Calculated properties

We ran TASK on a Ge vacancy near the SiO2/Si0.5Ge0.5(001) interface (Si0.5Ge0.5 strained to Si) (4.9 Å into the Si0.5Ge0.5 from interface 2, at a site bonded to 2 Ge + 2 Si) (remark: one site in one model; one charge is only metastable; a nearby site is lower; a lower state of another sort isn't counted; the defect moves or rebonds away from this site; the same calculation in HSE06 missed its lab check) and found that its Et − Ev (-2/-3), Si0.5Ge0.5 is 1.27 eV.